First-principles data

According to SevenNet-0 (machine-learned potential), MgNb3Ir2NiIn2 in #38 has a Voigt–Reuss–Hill shear modulus of 32.44 GPa, a Hill Young's modulus E_H of 91.61 GPa, a ν (Hill average) of 0.412, a longitudinal wave velocity of the polycrystalline aggregate of 4.528 km s⁻¹, an aggregate shear-wave velocity V_S of 1.751 km s⁻¹ and an elastic Debye temperature θ_D of 229.8 K.